Calculated properties

Cs₄CdO₃ (cesium cadmium oxide) [C2/c, #15] was studied in DFT (r2SCAN), where its D_calc equals 5.07 g/cm^3, its signed distance to the hull of all other phases (positive above) equals -20 meV per atom and its crystal binding energy relative to isolated atoms equals 2.75 eV atom⁻¹.
Within r2SCAN+rVV10, the Sr-Au-In compound SrAuIn [Pnma, #62] is found to have a D_calc of 8.58 g/cm^3, a signed distance to the hull of all other phases (positive above) of -34 meV per atom, a crystal binding energy relative to isolated atoms of 3.54 eV atom⁻¹ and a D(E_F) of 0.37 per eV per atom.
the Zr-Ga compound Zr₃Ga₂ [P4/mbm, #127] was studied in DFT (r2SCAN), where its bulk modulus B_0 equals 116 GPa.
Within PySCF (B3LYP, small basis), the SiH2(CH3)[N(CH3)2] precursor at a process temperature of 300 °C is found to have a ΔE_r on the oxide surface of -0.61 eV, a log10 of the selectivity toward oxide of 7.61 and a log₁₀ of the coated fraction of the slower-reacting surface of -7.13.